Calculated properties

Ca-Mn-Sn compound CaMnSn (P4/nmm), (101)-oriented surface, terminated by Sn over Mn, from the bulk band edges
functional: r2SCAN
ionization energy: 4.40 eV

C10H8CoN6O4S2 (111) surface (P-1), terminated by H over CHO, CN (out of CHN) and CHN, from the bulk band edges
functional: HSE06
ionization energy: 5.20 eV

Cs2RbBiF6 (Fm-3m), (110) surface, ending in 2 F over Cs2RbBiF2, from the bulk band edges
functional: HSE06
ionization energy: 6.34 eV

SrCo2(PO4)2 (P-1), (010) surface, ending in O over Co, from the bulk band edges
functional: r2SCAN+U
ionization energy: 6.48 eV

larnite (Ca2O4Si), (010)-oriented surface, terminated by a half layer of Ca2O2 over CaO2, Si, 2 O, Si, CaO2 and Ca2O2, from the bulk band edges
functional: r2SCAN
ionization energy: 5.03 eV

Ir-Ga compound IrGa3 (P42/mnm), (001)-oriented surface, terminated by Ga over a half layer of Ga and IrGa, from the bulk band edges
functional: HSE06
ionization energy: 4.19 eV

Cu3TaTe3Se (R3m), (0001) surface, ending in 3 Cu over Se, from the bulk band edges
functional: r2SCAN+rVV10
ionization energy: 5.53 eV

Ag2HgSe4Si (001) surface (I-42m), terminated by a half layer of Ag over 2 Se, from the bulk band edges
functional: HSE06
ionization energy: 5.41 eV